DFT results

SCAN run on Al2SSe2 (010) (Imm2), 11.3 Å film finished: conduction band minimum below the vacuum level = 3.70 eV
vdW-DF3-opt2 run on Pb4Se3Te (100) (P21/m), 10.1 Å film (remark: doubtful: the cells may differ in a second way, such as a distortion that only some of them made, so their differences needn't come from the stated change) finished: conduction band minimum below the vacuum level = 3.80 eV
r2SCAN+rVV10 run on AuBiAs (001) (P213), 6.6 Å film finished: conduction band minimum below the vacuum level = 4.51 eV
SCAN run on Zn2SiO4 (I-42m), (100) surface, 11.8 Å film finished: conduction band minimum below the vacuum level = 5.24 eV